HSE06 on r2SCAN geometries predicts that an O atom (bonded to 3 Ga; 3.46 Å from the defect) (the lower in coupling of 2 such) at interstitial H (charge +1; as a hydroxyl; nearest metals Ga at 2.3 Å, Ga at 2.3 Å, Ga at 2.5 Å, Ga at 2.5 Å and Ga at 3.1 Å) in Ga₂O₃ in the amorphous phase (remark: such values missed their lab check; a learned potential made the glass) has a ¹⁷O QCC (C_Q) of 6.45 MHz.